{"formula": "Ti₂Ga", "sg": "Cmcm", "xc": "r2SCAN", "calculated energy gap [eV]": 0.00}
{"formula": "PbSi₄C", "sg": "Imm2", "case": "uniaxial [010] strain of -1.2%", "xc": "mBEEF", "near-Fermi-level density of states (DOS, window half-width ≈ 0.2 eV) [states/eV per atom]": 0.236, "E(ε) − E(0) [meV/atom]": 1.280, "σ_uniaxial (tensile > 0) [GPa]": -1.802}
{"formula": "ZrTa2W3", "sg": "P4/mmm", "case": "on the lattice of ZrTa2Nb3", "xc": "revTPSS", "near-Fermi-level density of states (DOS, window half-width ≈ 0.2 eV) [states/eV per atom]": 1.050}
{"formula": "CaTlSbI4Br2", "sg": "C2", "xc": "PET-MAD-S 1.6 (machine-learned potential)", "E_f [eV atom⁻¹]": -1.21}